Simulation summary

| Formula | Symmetry | Case | Theory | Result |
|---|---|---|---|---|
| Sn₂AsBr | Pmn2₁, No. 31 | nanosheet, 1L | HSE06@PBE | CBM depth below vacuum 4.42 eV |
| CaCd2C3N6 | C2/m | - | DFT-PBEsol | volume 13.5 Å³/atom |
| MgCuAl2 | Cmcm | (001) surface, 10.7 Å film | PW91 | work function 4.24 eV |
| BiFe2AlO6 | R3 | neutral Al-on-Fe antisite (site 1 of 2), 40-atom cell, from the pure elements | DFT-PBE | defect formation energy -4.13 eV |